Calculations on an O atom (bonded to 1 In, 1 Ga and 1 Zn; 2.93 Å from the defect) at an O vacancy (charge +2; the missing O was bonded to 2 In, 1 Ga and 1 Zn; nearest metals In at 2.3 Å, Zn at 2.4 Å, In at 2.5 Å, Ga at 2.8 Å and Zn at 3.3 Å) in amorphous InGaZnO4 with DFT-r2SCAN (remark: such values missed their lab check; a learned potential made the glass) yield a quadrupole coupling C_Q of ¹⁷O of 4.07 MHz and a field-gradient asymmetry η of 0.53.